non-centrosymmetric orthorhombic Pca21 HfO2 with S on 1.56% of the anion positions, Hf32O63S supercell, zero stress by r²SCAN+rVV10 => mean Bader charge of Hf 2.72 e, mean Bader charge of O -1.36 e, mean Bader charge of S -1.15 e